Rb<sub>2</sub>InGaF<sub>6</sub> in R-3 | HSE06 hybrid DFT | theoretical least direct gap: 4.91 eV | theoretical band gap with spin-orbit coupling: 4.57 eV
Sr2AlGeAs in P21/m | r2SCAN+rVV10 | elastic constant (C11): 60.1 GPa | elastic constant (C12): 20.1 GPa | elastic constant (C13): 24.4 GPa | elastic constant (C22): 102 GPa | elastic constant (C23): 18.5 GPa | elastic constant (C33): 55.4 GPa
ScNiRuGa in F-43m | r2SCAN meta-GGA | permittivity at 633 nm (ε1): 0.41 | permittivity at 633 nm (ε2): 15
K<sub>2</sub>Cu<sub>5</sub>(OH)<sub>4</sub>Cl<sub>8</sub>·2H<sub>2</sub>O in Pc | r2SCAN+U | mean field temperature: 37 K | Curie Weiss temperature: -49 K